Calculated properties

With PBEsol, we obtain for the point defect Zn(Ag) in SrAg2Al3 (P6/mmm) (1/12 substitution) a substitution energy of 0.23 eV. With r2SCAN, we obtain for the Ca3Pd2 (100) surface (P4/mbm) (film thickness 15.4 Å) (remark: doubtful) a density of states within about 0.2 eV of the Fermi level of 0.412 states/eV per atom. Calculations on the point defect Sb(Pb) in Na2Pb2S3 (P-1) (1/10 substitution) with MS-B86bl (remark: doubtful: it includes the strain energy of another functional's geometry) yield a substitution energy of 1.48 eV. With PBEsol, we obtain for the Au4Al (001) surface (P213) (film thickness 10.4 Å) a work function of 4.87 eV.